Simulation summary

According to r2SCAN+D3(BJ), Ca₆GaN₅ (P6₃/mcm) (keeping the Sr₆GaN₅ lattice) has a m_h* (harmonic average over directions) of 2.811 mₑ, a G_VRH of 16.75 GPa, an E_VRH of 42.50 GPa, a single-crystal elastic constant C11 of 84.81 GPa and a single-crystal elastic constant C12 of 21.95 GPa.

Experiment gives ZnO (wurtzite, P63mc) a hole mass of 0.59 m_e. At the DFT-r2SCAN level, B3 ZnO shows a m_h* (harmonic average over directions) of 0.512 mₑ.

According to DFT-PBEsol, K₄CuAgP₂ (C2/m) (+1.5% (100) biaxial strain) has a m_h* (harmonic average over directions) of 1.798 mₑ, an E(ε) − E(0) of 1.318 meV atom⁻¹ and a direction-averaged in-plane stress σ_ip (positive for tension) of 0.582 GPa.

At the GLLB-SC level, Pb₂SbBr (P3m1) (-0.75% (0001) biaxial strain) shows a m_h* (harmonic average over directions) of 0.774 mₑ.

According to rev-vdW-DF2, WMoSe₂Te₂ (Cm) (+2.4% uniaxial strain parallel to [010]) has a m_h* (harmonic average over directions) of 1.297 mₑ, an E(ε) − E(0) of 5.379 meV atom⁻¹ and a uniaxial stress σ (positive in tension) of 3.082 GPa.

According to DFT-PBEsol, rhombohedral BiFeO3 (R3c) (-0.75% biaxial strain in the (0001) plane) (remark: doubtful) has a m_h* (harmonic average over directions) of 2.753 mₑ.

According to PW91, Ga₃P₂As (P3m1) has a m_h* (harmonic average over directions) of 0.171 mₑ.

At the GLLB-SC level, ordered PbS₀.₂₅Se₀.₇₅ (Pmm2) (remark: doubtful) shows a m_h* (harmonic average over directions) of 0.158 mₑ.

At the DFT-PBEsol level, Li₈SiGeO₈ (Amm2) (remark: doubtful) shows a m_h* (harmonic average over directions) of 2.853 mₑ.

At the GLLB-SC level, ordered Hf₀.₂₅Zr₀.₇₅O₂ (P-4m2) (+2.4% uniaxial strain parallel to [110]) (remark: doubtful) shows a m_h* (harmonic average over directions) of 1.672 mₑ.

According to PBE+D3(BJ), ordered Ge₁.₅Si₁.₅N₄ (Cc) (+3% (001) biaxial strain) (remark: doubtful) has a m_h* (harmonic average over directions) of 1.256 mₑ.

According to DFT-PBE, SnGeSi₂O₈ (P1) (+1% (001) biaxial strain) (remark: doubtful) has a m_h* (harmonic average over directions) of 2.916 mₑ.